We ran r2SCAN+rVV10 on the etch step (*O)SiF3 + CF3(g) → *O• + SiF3(CF3)(g) (CF3• breaking the last Si-O back bond, from the Si side; once the site has reacted with 2 HF) on amorphous SiO2 with 4.1 F per nm² (at a site where one Si atom starts bonded to F at 1.56, F at 1.57, F at 1.57, O at 1.60 Å, 1.45 nm² cell) (remark: one patch of a glass that a learned potential made; one site of one small amorphous model; the surface is metastable, as it has a lower form) and found that its silicon-carbon distance in the transition-state geometry, for the bond that forms is 2.01 angstrom, its r(Si-O) at the TS, bond broken is 1.89 angstrom and its lower bound on the magnitude of the transition-state imaginary frequency is 417 1/cm. We ran r2SCAN+rVV10 on a surface Ti atom (bonded to 6 Si, and to C of the adsorbate; 0.1 Å above the adsorbate-free surface's top heavy atom) beside reacted Mo(CO)6 (split into C6MoO5 (on Si and Ti) and O (on Si and Ti)) on bare TiSi2 (001) substrate (C54 phase) (coverage 0.64 per nm²) (remark: the thin slab distorts; the surface is metastable, as it has a lower form; other products may be lower) and found that its minimum Ti–Si bond length is 2.57 angstrom, its Ti-Si bond length (max) is 3.02 angstrom and its interatomic distance of the Ti-C bond (substrate to adsorbate) is 2.23 angstrom. When AlMeCl2 adsorbed on bare monoclinic HfO2(-111) (coverage 0.76 per nm², intact) is calculated with r2SCAN+rVV10 (remark: not checked against measurements; counts from the monomer, though the vapour can be largely dimers), the adsorption energy E_ads (negative = exothermic) is -3.44 eV. When a Zn atom (bonded to 4 O; 3.62 Å from the defect) at an O vacancy holding two H (charge +2; as one H on metal and a hydroxyl; the missing O was bonded to 4 Zn; nearest metals Zn at 1.9 Å, Zn at 1.9 Å, Zn at 2.3 Å, Zn at 2.9 Å and Zn at 3.1 Å) in gallium zinc oxide (amorphous, 1 Ga per 5 Zn) is calculated with LAK on r2SCAN geometries (remark: such values missed their lab check; a learned potential made the glass), the ⁶⁷Zn NQCC (C_Q) is 15.6 MHz. When a Zn atom (neighbours O at 1.88, 1.92, 2.12 and 2.16 Å; nearest metal Ga at 3.04 Å; 2.79 Å from the defect) at interstitial H (charge +1; as a hydroxyl; nearest metals In at 2.5 Å, Zn at 2.5 Å, Zn at 2.8 Å, In at 2.9 Å and In at 3.0 Å) in amorphous In-Ga-Zn-O (In:Ga:Zn = 3:2:1) is calculated with r2SCAN ΔSCF (remark: not checked against measurements; a learned potential made the glass; without the cell's charged background, about 0.2 eV higher per unit of positive charge), the Zn 2p XPS binding energy shift vs. the mean over Zn atoms in the defect-free film is 0.36 eV. We ran hybrid DFT (HSE06) on Fe on Mo's site in 2H-MoSe2 (P63/mmc) (remark: less sure for a partly filled d or f shell; a charge may not be stable; this method missed its lab check) and found that its (0/-) thermodynamic transition level above the valence band edge is 0.78 eV, its (0/-) thermodynamic transition level below the conduction band edge is 0.63 eV, its (-/2-) thermodynamic transition level above the valence band edge is 0.95 eV, its (-/2-) thermodynamic transition level below the conduction band edge is 0.46 eV, its (2-/4-) thermodynamic transition level above the valence band edge is 1.24 eV and its (2-/4-) thermodynamic transition level below the conduction band edge is 0.17 eV. When an O atom (bonded to 4 Zn; 2.56 Å from the defect) at an O vacancy holding two H (charge 0; as two H on metals; the missing O was bonded to 1 In and 3 Zn; nearest metals In at 2.0 Å, Zn at 2.1 Å, Zn at 2.1 Å, Zn at 2.3 Å and In at 3.3 Å) in amorphous In-Zn oxide (In:Zn = 1:3) is calculated with HSE06 on r2SCAN geometries (remark: such values missed their lab check; a learned potential made the glass), the electric quadrupole coupling constant C_Q of the O-17 nucleus is 2.34 MHz. We ran hybrid DFT (HSE06) on interstitial O near the interface of Hf0.5Zr0.5O2/SiO2 on Si(001) (1.5 Å into the amorphous SiO2 from interface 3, the second interface of SiO2 with Hf0.5Zr0.5O2, bonded to 1 O + 1 Si at charge 0, bonded to 2 Si at charge -2) (remark: one site in one model; one charge is only metastable; not converged with the cell's size; this method missed its lab check) and found that its defect level (0/-1) above EV of silicon is -0.24 eV, its depth of the (0/-1) transition level below the Si conduction band edge is 1.37 eV, its (0/-1) charge transition level above the VBM of amorphous Hf0.5Zr0.5O2 is 3.04 eV, its EC − Et (0/-1, a-Hf0.5Zr0.5O2) is 2.26 eV, its (0/-1) charge transition level above the VBM of amorphous SiO2 is 3.59 eV and its EC − Et (0/-1, a-SiO2) is 3.88 eV. When the intermediate in the aqueous oxidation of the Si-C bond of SiF3-CH2SiH3 (a cluster model of SiC or SiCO) by H2SO5 (3 further explicit waters, etchant at 1 mol/L, its parts already together, multistep oxidation; at this point: adduct) is calculated with B3LYP-D4/C-PCM, the Si–C(leaving group) distance is 1.850 angstrom, the length of the new Si-O bond is 1.910 angstrom and the angle θ between the newly formed bond and the bond to the leaving group (LG) is 93 deg. We ran ωB97X-D3(BJ) on the gas-phase formation of WH4Cl2 and AlH2Cl from WH3Cl3 and AlH3 via ligand exchange and found that its ΔS of reaction at 1 bar and 298 K is 25.3 J/(mol K) and its ΔZPE of reaction is 4.5 kJ/mol. We ran harmonic transition-state theory on RPBE//rev-vdW-DF2 on Al(N(CH3)2)Cl* -> Al(N(CH3)2)* + Cl* on D023-ZrAl3(110), Al terminated and found that its log10 kf(200 °C) in s⁻¹ is 6.4, its log10 kf(300 °C) in s⁻¹ is 7.5, its log10 kf(400 °C) in s⁻¹ is 8.2 and its log₁₀(k_−1/s⁻¹), reverse step, per site with θ = 1 for each reacting adsorbate, T = 300 °C is 11.2. We ran hybrid DFT (HSE06) on Hf incorporated on the Zr sublattice neighboring F incorporated on the O sublattice in monoclinic zirconia (charge 0, spin 1/2, on the O site with 3 Zr at a mean 2.09 Å, about C1 symmetry, nucleus: Zr with 7 O at 2.07 to 2.26 Å, 3.39 Å from the atom with the most spin) (remark: hardly checked against measurements for such a metal; much of the isotropic part may be the PAW potential's error; the isotropic part is numerically unsure by about 3 MHz; the orbital term is left out, and may be large; the isotropic part lacks core polarization) and found that its ⁹¹Zr hyperfine interaction tensor eigenvalue closest to zero is -4.27 MHz, its ⁹¹Zr hyperfine interaction tensor eigenvalue of second-largest magnitude is -7.04 MHz and its A(⁹¹Zr) principal value (largest in magnitude) is -7.59 MHz. We ran DFT (r2SCAN) on α-phase Ga2O3 (space group R-3c) with 6.25% of the Ga atoms replaced by Ti (2.6×10²¹ cm⁻³) (periodic array of neutral dopants, at the undoped r2SCAN lattice, site symmetry 1, no spin-orbit coupling) (remark: not checked against measurements; another form is close in energy, and other methods may prefer it) and found that its mean energy of the second-lowest majority-spin Ti d level in the conduction band above the valence band edge is 4.80 eV, its second-lowest majority-spin Ti d resonant band minimum in the conduction band relative to the VBM is 4.70 eV, its top of the next-to-lowest majority-spin-channel Ti d band inside the conduction band, referenced to the VBM is 5.08 eV, its filling of the second-lowest majority-channel Ti d resonance in the conduction band is 0.0 % and its percentage of the second-lowest majority-spin Ti d level in the conduction band residing on the Ti atom is 84 %. When S incorporated on the N sublattice neighboring Cd incorporated on the Ga sublattice in wurtzite gallium nitride (in its lowest form at each charge) is calculated with DD-r2SCAN (remark: not checked against measurements), the (+/0) thermodynamic transition level above the valence band edge is 0.34 eV, the pressure coefficient of the energy separation from the VBM up to the (+1/0) level is -3 meV/GPa and the pressure coefficient of the energy separation from the (+1/0) level up to the CBM is 41 meV/GPa. When B(i) migration in tungsten carbide (P-6m2) (on the way B takes a site of C and pushes that atom out, in the fastest direction, within the (001) plane, under 1 bar each of B2H6 and H2, as if the solution stayed dilute and no compound formed) is calculated with r2SCAN + harmonic transition-state theory (remark: not checked against measurements; a lower path may have been missed; beyond the dilute limit, so only a formal value), the log₁₀[Φ/(atoms m⁻¹ s⁻¹)] at 400 °C is -12.0 and the log₁₀[Φ/(atoms m⁻¹ s⁻¹)] at 800 °C is 2.9. When a Ga atom (bonded to 4 O at 1.86 to 1.88 Å) in amorphous In-Ga-Zn-O (In:Ga:Zn = 2:1:3) (defect-free, quenched sample 6) is calculated with HSE06 on r2SCAN geometries (remark: such values missed their lab check; a learned potential made the glass), the C_Q (e²qQ/h) of ⁷¹Ga is 10.3 MHz. We ran DFT (r2SCAN) on Sr incorporated on the La sublattice neighboring Sr incorporated on the La sublattice in rhombohedral lanthanum aluminate (R-3c) (charge 0) (remark: such values missed their lab check) and found that its O 1s binding energy shift relative to defect-free bulk in the initial-state approximation (single atom 4.4 Å from the defect centre) is 0.27 eV, its O 1s binding energy shift relative to defect-free bulk in the initial-state approximation (single atom 5.5 Å from the defect centre) is 0.24 eV, its O 1s binding energy shift relative to defect-free bulk in the initial-state approximation (single atom 5.6 Å from the defect centre) is 0.24 eV and its O 1s binding energy shift relative to defect-free bulk in the initial-state approximation (single atom 6.4 Å from the defect centre) is 0.23 eV. When an O atom (bonded to 3 Ga; 3.60 Å from the defect) at interstitial H (charge -1; as a hydroxyl; nearest metals Ga at 2.3 Å, Ga at 2.5 Å, Ga at 2.7 Å, Ga at 2.8 Å and Ga at 3.0 Å) in amorphous Ga2O3 is calculated with DFT (r2SCAN) (remark: such values missed their lab check; a learned potential made the glass; metals trap two of the electrons; includes a lasting rearrangement of the glass), the electric quadrupole coupling constant C_Q of the O-17 nucleus is 5.18 MHz and the EFG tensor asymmetry is 0.36. We ran DFT (r2SCAN) on an unsupported 1.37-nm-thick nanosheet with (112) faces, made of titanium trialuminide (I4/mmm) (D022 structure, 6 atomic layers) (remark: magnetic here, unlike the bulk, perhaps spuriously; functionals differ widely on its moments) and found that its density of states at the Fermi level is 0.441 states/(eV atom). When Pd on In's site in zinc-blende InP (F-43m) (net spin 2 μB at charge +1 and 3 μB at charge 0) is calculated with HISS + one-dimensional multiphonon theory with HSE06 coupling (remark: the same atoms are lower as another defect; the spin is unsure; from an extrapolated curve; such values missed their lab check badly, and real capture can be far faster), the direct multiphonon-emission cross section for valence-band hole capture at 300 K, q = 0 is 2.9e-14 cm². We ran RPBE//rev-vdW-DF2 on the formation of SiH3SiH2* and H* from Si2H6* on the Ni/Si-terminated NiSi(111) slab with PF3 preadsorbed at a surface density of 2.6 nm⁻² (1.16 nm² cell) (remark: the layer rearranges into a higher form than its reference, and a lower one may exist; any barrier to entering the layer is left out) and found that its transition-state energy relative to the gas-phase reactant is 1.19 eV. When a C atom (bonded to H, 2 C and Mg; one of 2 alike) of intact adsorbed MgCp2 on pristine RuAl (110) facet (coverage 1.00 per nm²) is calculated with r2SCAN ΔSCF on r2SCAN+rVV10 geometries (remark: not checked against measurements; partly dissociated, with a bond stretched by over 18%; at best metastable, as a reacted form is lower), the core-level C 1s binding-energy shift (relative to C bonded to H, 2 C and Mg in gaseous MgCp2, after adding the adsorbate-free surface's work function) is -1.07 eV, the initial-state part of the C 1s shift (relative to C bonded to H, 2 C and Mg in gaseous MgCp2, after adding the adsorbate-free surface's work function) is 1.23 eV and the final-state (screening) part of the C 1s shift (relative to C bonded to H, 2 C and Mg in gaseous MgCp2, after adding the adsorbate-free surface's work function) is -2.30 eV. We ran r2SCAN-D4/SMD//B3LYP-D4 on Si-O hydrolysis of SiF3-OAl(OH)2(H2O) (Al silicate cluster) aided by H3PO4(aq) (3 further explicit waters, etchant at 1 mol/L, associative path) (remark: this method missed its lab check; includes the metal's uptake of water; the metal may hold too few waters; forms with a further bridge, which can be much lower, were left out) and found that its ΔG_TS4 relative to the sum of the isolated reactants (Si-O scission, T = 25 °C) is 1.1 kJ/mol and its product-complex free energy at 25 °C, referenced to the free reactants is -46.0 kJ/mol. When the reaction SiIN(C(CH3)(NCH3))(CH3)* → SiN(C(CH3)(NCH3))(CH3)* + I* on Co/Si-terminated CoSi2(110) is calculated with optB88-vdW//rev-vdW-DF2 (remark: not checked against measurements), the reaction energy at infinite separation of the adsorbed species is -0.46 eV.